{"formula": "hydrogen-passivated Ge(100)-2×1 surface with one hydrogen atom on each dimer atom", "case": "etch step (*Ge)Ge(OH)3 + HF(g) → *GeH + GeF(OH)3(g) (HF breaking the last Ge-Ge back bond; once the site has reacted with 2 H2O), lateral cell size: 1.28 nm²", "xc": "HSE06-D3(BJ)//r²SCAN+rVV10 with a ωB97M-V cluster correction", "remark": "not checked against measurements", "adsorption energy before reaction (negative if bound) [eV]": -0.50}
{"formula": "hydrogen-passivated Si(100)-2×1 surface with one H bonded to each dimer Si atom", "case": "reaction Si-H* + InMe2(dmp) → Si-InMe(dmp)* + CH4 (ligand exchange on a hydrogen-ended surface; dmp = 3-dimethylaminopropyl), computational cell spanning 1.18 nm^2", "xc": "HSE06-D3(BJ)//r²SCAN+rVV10", "remark": "not checked against measurements", "adsorption energy before reaction (negative if bound) [eV]": -0.68, "reaction energy (from the separated reactants to the separated products) [eV]": -1.61, "reaction energy (from the separated reactants to the separated products, at the best site found) [eV]": -1.68, "reaction energy (from the separated reactants to the adsorbed products, before desorption) [eV]": -1.50}
{"formula": "hydroxylated (101) surface of α-cristobalite SiO2 with 4.9 single silanol groups nm⁻²", "case": "etch step (*CH2)2(*O)SiF + H(g) → (*CH2)(*O)SiHF + *CH2• (H• breaking the Si-C back bond, from the Si side; CH2 in place of two of the site's O neighbours), in-plane supercell area: 1.63 nm2", "xc": "HSE06-D3(BJ)//r²SCAN+rVV10", "remark": "not checked against measurements", "adsorption energy before reaction (negative if bound) [eV]": -0.05}